Computed values

Compound	Symmetry	System	Theory	Result
GaAlNP	P3m1	-	PBEsol	E_form -0.54 eV atom⁻¹
BrClNa₆O₂	Fm3̄m, no. 225	neutral Vac_{Na}, calculated in a cell of 40 atoms	HSE06	calculated largest spacing between adjacent energy levels near the Fermi level 2.495 eV; calculated HOMO-LUMO energy gap ΔEHL 0.633 eV; total magnetic moment per cell 1 μ_B; highest spin magnetic moment among all atomic sites 0.418 μ_B
MoSe₄Sn	P6̄m2, no. 187	As_{Se} (next to 3 Mo), 1/16 substitution	rev-vdW-DF2	cell parameter a 3.553 Å; unit-cell edge length c 12.34 Å; mean dopant–neighbour distance over the 3 closest atoms 2.603 Å; relative change in volume per atom -1.903 %
GaAl2N3	Cm	neutral N vacancy (site 2 of 6), 36-atom cell, from the pure elements	PBEsol	defect formation energy 6.08 eV
Ta	Im-3m	(110) surface, 9.4 Å film	PBEsol	density of states within about 0.2 eV of the Fermi energy 1.327 states/eV per atom
TiTaSi2	Immm	-	PBEsol	density of states within about 0.2 eV of the Fermi energy 0.480 states/eV per atom
MoS₂Se₂W	Pm, no. 6	2D slab, layer number N = 1	PBE+D3(BJ)	energy of cleavage 0.58 J/m^2
Br₂CaH₁₂O₆	P321, no. 150	neutral Vac_{Br}, calculated in a cell of 42 atoms	r2SCAN	total magnetic moment per cell 0.926 μ_B; highest spin magnetic moment among all atomic sites 0.021 μ_B